Computed values

Crystal; Case; Method; Remark; Result
gaseous InF3(SMe2)⁻; doublet, anion of: (dimethyl sulfide)trifluoroindium; ωB97X-D3(BJ); -; zero-point energy 2.234 eV
gaseous MnS2; name: manganese disulfide; ωB97X-D3(BJ); -; zero-point energy 0.055 eV
gaseous Si(vinyl)3; name: trivinylsilicon; ωB97X-D3(BJ); -; zero-point energy 3.494 eV
gaseous Si(NH2); name: amidosilicon; ωB97X-D3(BJ); -; zero-point energy 0.682 eV
gaseous RuCpEt⁻; doublet, anion of: (cyclopentadienyl)(ethyl)ruthenium; ωB97X-D3(BJ); -; zero-point energy 3.943 eV
gaseous CI4⁺; doublet, rearranged, cation of: tetraiodomethane; ωB97X-D3(BJ); -; "zero-point energy 0.169 eV; lowest harmonic wavenumber 79 cm-1; highest harmonic wavenumber 715 cm-1"
gaseous SiEtCl; name: chloro(ethyl)silicon; ωB97X-D3(BJ); -; zero-point energy 1.805 eV
gaseous Zr(OMe)2⁻; doublet, anion of: dimethoxozirconium; ωB97X-D3(BJ); -; zero-point energy 2.215 eV
gaseous SiO2⁻; doublet, anion of: silicon dioxide; ωB97X-D3(BJ); -; zero-point energy 0.157 eV
gaseous ZnMe(NHtBu)⁻; doublet, anion of: (tert-butylamido)(methyl)zinc; ωB97X-D3(BJ); the ion is at best metastable; zero-point energy 4.667 eV
gaseous TiCl3(NHtBu); name: (tert-butylamido)trichlorotitanium; ωB97X-D3(BJ); -; zero-point energy 3.897 eV
gaseous In(C5Me5)Me2; name: dimethyl(pentamethylcyclopentadienyl)indium; ωB97X-D3(BJ); -; zero-point energy 7.996 eV